Simulation summary

Fm-3m K2S(110) on P63/mmc Mg3BN3(10-10) was studied in r2SCAN+rVV10 with HSE06 band edges, where its ΔE$_{v}$ (K$_{2}$S relative to Mg$_{3}$BN$_{3}$) equals -0.615 eV and its ΔE$_{c}$ (K$_{2}$S relative to Mg$_{3}$BN$_{3}$) equals 0.162 eV. P2/c ScTaO4(110) on Cmc21 BaMgF4(010) was studied in r2SCAN+rVV10 with HSE06 band edges, where its ΔE$_{v}$ (ScTaO$_{4}$ relative to BaMgF$_{4}$) equals 2.75 eV and its ΔE$_{c}$ (ScTaO$_{4}$ relative to BaMgF$_{4}$) equals -0.925 eV. Within r2SCAN+rVV10 with HSE06 band edges, rhombohedral AlF$_{3}$ (10$\bar{1}$4)/orthorhombic PbZrO$_{3}$ (100) is found to have a ΔE$_{v}$ (AlF$_{3}$ relative to PbZrO$_{3}$) of -6.37 eV and a ΔE$_{c}$ (AlF$_{3}$ relative to PbZrO$_{3}$) of 0.841 eV. Within r2SCAN+rVV10 with HSE06 band edges, spinel ZnCr$_{2}$O$_{4}$ (100)/orthorhombic Sr$_{3}$P$_{4}$ (110) is found to have a ΔE$_{v}$ (ZnCr$_{2}$O$_{4}$ relative to Sr$_{3}$P$_{4}$) of -1.87 eV and a ΔE$_{c}$ (ZnCr$_{2}$O$_{4}$ relative to Sr$_{3}$P$_{4}$) of 0.889 eV. orthorhombic LiB$_{3}$O$_{5}$ (100)/rhombohedral Al$_{2}$O$_{3}$ (01$\bar{1}$2) was studied in r2SCAN+rVV10 with HSE06 band edges, where its ΔE$_{v}$ (LiB$_{3}$O$_{5}$ relative to Al$_{2}$O$_{3}$) equals -0.174 eV and its ΔE$_{c}$ (LiB$_{3}$O$_{5}$ relative to Al$_{2}$O$_{3}$) equals 0.0488 eV. Within r2SCAN+rVV10 with HSE06 band edges, Fd-3m Ca2Nb2O7(110) on Pnma GeS(001) is found to have a ΔE$_{v}$ (Ca$_{2}$Nb$_{2}$O$_{7}$ relative to GeS) of -1.76 eV and a ΔE$_{c}$ (Ca$_{2}$Nb$_{2}$O$_{7}$ relative to GeS) of -0.522 eV. cubic CaSe (100)/cubic KBr (100) was studied in r2SCAN+rVV10 with HSE06 band edges, where its ΔE$_{v}$ (CaSe relative to KBr) equals 1.85 eV and its ΔE$_{c}$ (CaSe relative to KBr) equals -0.818 eV. tetragonal LiOH (001)/tetragonal BiOBr (001) was studied in r2SCAN+rVV10 with HSE06 band edges, where its ΔE$_{v}$ (LiOH relative to BiOBr) equals 1.76 eV and its ΔE$_{c}$ (LiOH relative to BiOBr) equals 5.15 eV. Within r2SCAN+rVV10 with HSE06 band edges, orthorhombic Sb$_{2}$Se$_{3}$ (100)/tetragonal ZnSnAs$_{2}$ (110) is found to have a ΔE$_{v}$ (Sb$_{2}$Se$_{3}$ relative to ZnSnAs$_{2}$) of -0.728 eV and a ΔE$_{c}$ (Sb$_{2}$Se$_{3}$ relative to ZnSnAs$_{2}$) of -0.0304 eV. Within r2SCAN+rVV10 with HSE06 band edges, cubic PbTe (100)/orthorhombic Ca$_{2}$SnO$_{4}$ (010) is found to have a ΔE$_{v}$ (PbTe relative to Ca$_{2}$SnO$_{4}$) of 3.14 eV and a ΔE$_{c}$ (PbTe relative to Ca$_{2}$SnO$_{4}$) of -0.953 eV. Within r2SCAN+rVV10 with HSE06 band edges, Fm-3m Rb2PtCl6(100) on Pa-3 MgTe2(100) is found to have a ΔE$_{v}$ (Rb$_{2}$PtCl$_{6}$ relative to MgTe$_{2}$) of -2.02 eV and a ΔE$_{c}$ (Rb$_{2}$PtCl$_{6}$ relative to MgTe$_{2}$) of -0.747 eV. SiO$_{2}$ (101) (P4$_{1}$2$_{1}$2)/rhombohedral MgTiO$_{3}$ (01$\bar{1}$2), lattice match 3 was studied in r2SCAN+rVV10 with HSE06 band edges, where its ΔE$_{v}$ (SiO$_{2}$ relative to MgTiO$_{3}$) equals -0.367 eV and its ΔE$_{c}$ (SiO$_{2}$ relative to MgTiO$_{3}$) equals 1.92 eV. rhombohedral InBO$_{3}$ (10$\bar{1}$4)/scheelite-type ZrGeO$_{4}$ (001) was studied in r2SCAN+rVV10 with HSE06 band edges, where its ΔE$_{v}$ (InBO$_{3}$ relative to ZrGeO$_{4}$) equals 0.335 eV and its ΔE$_{c}$ (InBO$_{3}$ relative to ZrGeO$_{4}$) equals -0.727 eV. Within r2SCAN+rVV10 with HSE06 band edges, cubic RuS$_{2}$ (100)/monoclinic ZrSe$_{3}$ (001) is found to have a ΔE$_{v}$ (RuS$_{2}$ relative to ZrSe$_{3}$) of -0.0892 eV and a ΔE$_{c}$ (RuS$_{2}$ relative to ZrSe$_{3}$) of 0.713 eV. Within r2SCAN+rVV10 with HSE06 band edges, tetragonal ZrO$_{2}$ (100)/cubic Si (100) is found to have a ΔE$_{v}$ (ZrO$_{2}$ relative to Si) of -3.96 eV and a ΔE$_{c}$ (ZrO$_{2}$ relative to Si) of 0.615 eV. In the lab, the interface of Si with ZrO2 shows a valence band offset of 3.15 eV (in size, (001) face, face is that of the Si substrate). In the lab, the interface of Si with ZrO2 (amorphous) shows a conduction band offset of 1.7 eV (ZrO2's edge is the higher, film). Within r2SCAN+rVV10 with HSE06 band edges, rhombohedral KDyS$_{2}$ (10$\bar{1}$4)/tetragonal BaTiO$_{3}$ (210), lattice match 4 (remark: 4f levels left out) is found to have a ΔE$_{v}$ (KDyS$_{2}$ relative to BaTiO$_{3}$) of 1.53 eV and a ΔE$_{c}$ (KDyS$_{2}$ relative to BaTiO$_{3}$) of 1.41 eV. α-Li$_{3}$N (10$\bar{1}$0)/InSe (0001) (P$\bar{6}$m2) was studied in r2SCAN+rVV10 with HSE06 band edges, where its ΔE$_{v}$ (Li$_{3}$N relative to InSe) equals 0.698 eV and its ΔE$_{c}$ (Li$_{3}$N relative to InSe) equals 1.60 eV. Within r2SCAN+rVV10 with HSE06 band edges, Cm AlGa3N4(010) [wurtzite (11-20)] on Pnma TaVO5(100) is found to have a ΔE$_{v}$ (AlGa$_{3}$N$_{4}$ relative to TaVO$_{5}$) of 1.92 eV and a ΔE$_{c}$ (AlGa$_{3}$N$_{4}$ relative to TaVO$_{5}$) of 2.16 eV. fluorite CaF$_{2}$ (110)/rock-salt KI (100) was studied in r2SCAN+rVV10 with HSE06 band edges, where its ΔE$_{v}$ (CaF$_{2}$ relative to KI) equals -3.53 eV and its ΔE$_{c}$ (CaF$_{2}$ relative to KI) equals 1.26 eV. Within r2SCAN+rVV10 with HSE06 band edges, cubic BaZrO$_{3}$ (110)/SiO$_{2}$ (100) (I$\bar{4}$2d) is found to have a ΔE$_{v}$ (BaZrO$_{3}$ relative to SiO$_{2}$) of 1.85 eV and a ΔE$_{c}$ (BaZrO$_{3}$ relative to SiO$_{2}$) of -1.30 eV. Within r2SCAN+rVV10 with HSE06 band edges, cubic Li$_{3}$Sb (110)/wurtz-stannite AgCd$_{2}$GaS$_{4}$ (100) is found to have a ΔE$_{v}$ (Li$_{3}$Sb relative to AgCd$_{2}$GaS$_{4}$) of 1.86 eV and a ΔE$_{c}$ (Li$_{3}$Sb relative to AgCd$_{2}$GaS$_{4}$) of 0.667 eV. Within r2SCAN+rVV10 with HSE06 band edges, hexagonal BaAgSb (10$\bar{1}$0)/cubic SrS (100) is found to have a ΔE$_{v}$ (BaAgSb relative to SrS) of 2.37 eV and a ΔE$_{c}$ (BaAgSb relative to SrS) of -0.687 eV. Within r2SCAN+rVV10 with HSE06 band edges, zinc-blende BeTe (110)/cubic Ge (110) is found to have a ΔE$_{v}$ (BeTe relative to Ge) of -1.10 eV and a ΔE$_{c}$ (BeTe relative to Ge) of 0.611 eV. Within r2SCAN+rVV10 with HSE06 band edges, cubic PbS (110)/pyrochlore Ca$_{2}$Ta$_{2}$O$_{7}$ (110) is found to have a ΔE$_{v}$ (PbS relative to Ca$_{2}$Ta$_{2}$O$_{7}$) of 2.69 eV and a ΔE$_{c}$ (PbS relative to Ca$_{2}$Ta$_{2}$O$_{7}$) of -0.579 eV.